Calculated properties

We ran DFT-r2SCAN on an O atom (bonded to 3 In; to 4 In without the defect; 2.93 Å from the defect) at an O vacancy holding one H (charge +1; as H on metal; the missing O was bonded to 2 In and 1 Ga; nearest metals Ga at 1.8 Å, In at 2.3 Å, In at 2.4 Å, Ga at 3.3 Å and In at 3.4 Å) in low-density a-InGaZnO₄ (ρ = 5.24 g/cm³) (remark: such values missed their lab check; a learned potential made the glass) and found that its quadrupole coupling C_Q of ¹⁷O is 4.02 MHz and its field-gradient asymmetry η is 0.59. We ran DD-PBE0 on HSE06 geometries on C on O's site next to Ge on Si's site in α-quartz SiO2 [P3221] (charge 0, spin 1, about C1 symmetry, nucleus: Si with 3 O at 1.60 to 1.62 Å and 1 C at 1.79 Å, 1.79 Å from the atom with the most spin) (remark: the isotropic part lacks core polarization) and found that its isotropic ²⁹Si hyperfine coupling a is 27.6 MHz and its axial ²⁹Si hyperfine coupling b (A∥ = a + 2b) is -1.74 MHz.